Simulation summary

threefold-coordinated Ga atom with one dangling bond and three N neighbours, near the interface between SiO2 and the polar faces of Al0.25Ga0.75N, 0.6 Å into the Al0.25Ga0.75N from interface 1, the metal face, (0001), of Al0.25Ga0.75N against SiO2, total charge 0, reaction: Ga• + HF → Ga-F + H by LC-ωPBE (remark: one path at one site in one model; the released atom ends up bonded, not free; an end point may not be fully relaxed; the path dips below its end; not checked against measurements) → formation energy of the final state from the neutral dangling bond and gas-phase HF -1.61 eV
germanium dangling bond back-bonded to three germanium atoms near the interface of GeO2 with Ge(001), 0.9 Å into the Ge from interface 1, total charge 0, reaction: Ge• + HF → Ge-F + H by RPBE (remark: one path at one site in one model; may include a change elsewhere in the stack; the end is hardly a minimum; not checked against measurements) → formation energy of the final state from the neutral dangling bond and gas-phase HF 2.24 eV
silicon dangling bond back-bonded to three silicon atoms near the interface of Al2O3 with Si(001), 0.5 Å into the Si from interface 2, the lower (001) face of Si against Al2O3, total charge 0, reaction: Si• + HF → Si-F + H by r²SCAN+rVV10 (remark: one path at one site in one model; the released atom ends up bonded, not free; an end point may not be fully relaxed; the path dips below its end; the products have a lower arrangement; not checked against measurements) → formation energy of the final state from the neutral dangling bond and gas-phase HF -0.76 eV
a Si dangling bond (backed by three Si) near the interface of HfO2 on Si(001), 0.6 Å into the Si from interface 1, the upper (001) face of Si against HfO2, total charge 0, reaction: among the atoms of Si• + HF, a step that breaks Si-Si, Hf-F and O-H and forms Si-F, Si-H and O-Hf by HISS (remark: one path at one site in one model; an end point may not be fully relaxed; the path dips below its end; not checked against measurements) → formation energy of the final state from the neutral dangling bond and gas-phase HF -0.93 eV
SiO2 on Si0.75Ge0.25(001) strained to Si, Si dangling bond (backed by two Si and one Ge, a model of the Pb1 centre) near the interface, 1.0 Å into the Si0.75Ge0.25 from interface 1, total charge 0, reaction: Si• + HF → Si-F + H by RPBE (remark: one path at one site in one model; an end point may not be fully relaxed; not checked against measurements) → formation energy of the final state from the neutral dangling bond and gas-phase HF 0.98 eV, ΔE of reaction, isolated reactants to isolated products 0.88 eV
SiO2/Si(110), Si dangling bond (backed by three Si, a centre of the Pb family) near the interface, 0.7 Å into the Si from interface 2, total charge 0, reaction: Si• + HF → Si-F + H by r²SCAN (remark: one path at one site in one model; the released atom ends up bonded, not free; an end point may not be fully relaxed; not checked against measurements) → formation energy of the final state from the neutral dangling bond and gas-phase HF -0.09 eV, ΔE of reaction, isolated reactants to isolated products 0.49 eV
a Ga dangling bond (backed by three N) near the interface of SiO2 on the polar faces of GaN, 0.7 Å into the GaN from interface 1, the Ga face, (0001), of GaN against SiO2, total charge 0, reaction: among the atoms of Ga• + HF, a step that breaks Ga-O, Ga-F, Ga-O and O-H and forms Ga-F and H-H by r²SCAN+rVV10 (remark: one path at one site in one model; may include a change elsewhere in the stack; not checked against measurements) → formation energy of the final state from the neutral dangling bond and gas-phase HF -1.02 eV, ΔE of reaction, isolated reactants to isolated products 0.43 eV
near-interface trivalent silicon (two Si back bonds, one O back bond), HfSiO4 on Si(001), 0.6 Å into the Si from interface 2, the lower (001) face of Si against HfSiO4, total charge 0, reaction: Si• + HF → Si-F + H by HSE (remark: one path at one site in one model; the released atom ends up bonded, not free; an end point may not be fully relaxed; not checked against measurements) → formation energy of the final state from the neutral dangling bond and gas-phase HF -0.79 eV, ΔE of reaction, isolated reactants to isolated products -0.01 eV
interfacial Ge dangling bond (Si₂Ge back-bonds) at SiO2 on unstrained Si0.5Ge0.5(001), 0.9 Å into the Si0.5Ge0.5 from interface 1, total charge 0, reaction: Ge• + HF → Ge-F + H by HISS (remark: one path at one site in one model; the released atom ends up bonded, not free; the products have a lower arrangement; not checked against measurements) → formation energy of the final state from the neutral dangling bond and gas-phase HF 0.35 eV